DFT results

DFT (r2SCAN) gives HfTa2SiC3 [R3m, #160] a V/N of 12.1 A^3/atom.

DFT (r2SCAN) predicts that AlGaWO6 [P-31c, #163] has a V/N of 9.9 A^3/atom.